1. trigonal TaWMoN3 (P3), Ru_Mo defect, 1 out of 6: PBEsol density of states within about 0.4 eV of the Fermi energy 0.485 states/eV per atom